Simulation summary

At the r2SCAN+rVV10 level, a ferroelectric Pca2_1 Hf0.5Zr0.5O2(111) film sandwiched between Ru(0001) electrodes under short-circuit conditions (6 cation planes thick, ordered alloy, hcp Ru strained to fit the film, abrupt single-domain model, polarization counted from cubic fluorite, polarized from bottom to top, with one O vacancy in the outermost layer at the bottom interface, one per 45 Å², neutral cell) (remark: not checked against measurements) shows a defect formation energy of the vacancy (chemical potential from O2 at 0 K, no correction applied) of 3.84 eV, an electron donation from the defect to the bottom electrode (BE) atoms by Bader partitioning of 0.86 and a number of electrons donated by the defect to the top electrode's own atoms (Bader analysis) of 0.02.
According to r2SCAN+rVV10, a ferroelectric Pca2_1 Hf0.5Zr0.5O2(001) film sandwiched between Rh(110) electrodes under short-circuit conditions (8 cation planes thick, ordered alloy, fcc Rh strained to fit the film, abrupt single-domain model, polarization counted from cubic fluorite, polarized from bottom to top, with one O vacancy in the outermost layer at the bottom interface, one per 79 Å², neutral cell) (remark: not checked against measurements) has a defect formation energy of the vacancy (chemical potential from O2 at 0 K, no correction applied) of 3.60 eV, an electron donation from the defect to the bottom electrode (BE) atoms by Bader partitioning of 0.83 and a number of electrons donated by the defect to the top electrode's own atoms (Bader analysis) of 0.05.